Task: estimate the PBEsol result for the band of the bend of OH bonded to Hf and Si (one mode per cell) at the reacting site after the step Si-O-H* + HfCl4 → Si-O-HfCl3* + HCl (earlier: SiCl4 binds at O-H and loses Cl as HCl, then H2O replaces the grafted group's Cl with OH, releasing HCl (three times)) on α-cristobalite SiO2(101) with 4.9 single silanols per nm² (1.6 nm² cell) (remark: not checked against measurements; the product may have lower forms).
Answer: infrared intensity per cell for polarization perpendicular to the surface 230 km/mol